Formula & Space group & Case & Method & Remark & Mean defect scattering rate of 2 THz phonons [ns⁻¹] & Mean defect scattering rate of 3 THz phonons [ns⁻¹] & Mean defect scattering rate of 4 THz phonons [ns⁻¹] & Mean defect scattering rate of 6 THz phonons [ns⁻¹] & Mean defect scattering rate of 8 THz phonons [ns⁻¹] & Mean defect scattering rate of 12 THz phonons [ns⁻¹] \\
\hline
4H-silicon carbide & P6_3mc & Ti_Si, 4H polytype, quasi-cubic Si site, charge q = 0, defect density 1 × 10²⁰ cm⁻³ & PBEsol (partly with r2SCAN force constants) + T-matrix and Boltzmann transport & the same calculation in r2SCAN missed its lab check; from a small supercell, whose images affect the defect strongly & 0.27 & 1.6 & 7.2 & 170 & 98 & 54 \\